First-principles data

With DFT-HSE06, we obtain for a single Ti dopant in HfO2 at a relative chemical potential Δμ(O) of −2.8 eV (remark: Fermi level 2 eV below the conduction edge) a defect formation energy (DFE) of 0.329 eV.